With HSE06, we obtain for a Si–vacancy defect pair (Si_La–V_O) in A-La₂O₃ (charge 0, spin 1/2, on the O site with 4 La at a mean 2.39 Å, about Cs symmetry, nucleus: La with 7 O at 2.33 to 2.77 Å, 3.85 Å from the atom with the most spin, mean of 2 alike) (remark: hardly checked against measurements for such a metal; this charge is never the stable one; the orbital term is left out, and may be large; the isotropic part lacks core polarization) an isotropic ¹³⁹La hyperfine coupling a of 16.6 MHz and an axial ¹³⁹La hyperfine coupling b (A∥ = a + 2b) of -0.37 MHz.